{"formula": "body-centered cubic K", "xc": "AM05", "density of states within about 0.2 eV of the Fermi level [states/eV per atom]": 0.748, "mean Fermi velocity [10⁵ m/s]": 8.344}
{"formula": "HfWO5", "sg": "#6", "case": "N-for-O substitution (site 5 of 5), 1 in 20", "xc": "r2SCAN meta-GGA", "lattice constant a [Å]": 3.856, "lattice constant b [Å]": 3.793, "lattice constant c [Å]": 6.618, "mean distance from the doped site to its nearest neighbour [Å]": 1.770, "change in volume per atom [%]": 0.875}
{"formula": "Al3P2As", "sg": "#8", "xc": "PBE+D3(BJ)", "remark": "doubtful: it includes the strain energy of another functional's geometry", "energy of formation [eV/atom]": -0.52}
{"formula": "AgCuAl", "sg": "I4mm", "xc": "MACE-MPA-0 (machine-learned potential)", "remark": "without LO-TO splitting", "top optical phonon [cm-1]": 230}
{"formula": "ordered Hf0.5Zr0.5Si", "sg": "#11", "xc": "DFT (PBE)", "energy of formation [eV/atom]": -0.88}
{"formula": "HfO2 (100) surface", "sg": "#137", "case": "10.8 Å film", "xc": "DFT (PBE)", "remark": "doubtful: the cells may differ in a second way, such as a distortion that only some of them made, so their differences needn't come from the stated change", "surface energy [J/m2]": 0.95}
{"formula": "Nb4N5 (001) surface", "sg": "#87", "case": "6.4 Å film", "xc": "DFT (PBE)", "mean distance to the nearest neighbour [Å]": 2.063, "distance between the film's outermost nuclei [Å]": 4.763, "shortest distance between two atoms [Å]": 1.995}
{"formula": "TiPtSi (110) surface", "sg": "#216", "case": "10.4 Å film", "xc": "revPBE", "remark": "doubtful: it includes the strain energy of another functional's geometry", "surface energy [J/m2]": 1.94}